Ca3LaMn2Ir2O12 (space group P1) / r2SCAN+U / electrons per atom (filled shells, Ir 5d) 6.5 / band centre from the Fermi level (filled shells, Ir 5d) -4.25 eV / electrons per atom (filled shells, O 2p) 5.0 / band centre from the Fermi level (filled shells, O 2p) -4.00 eV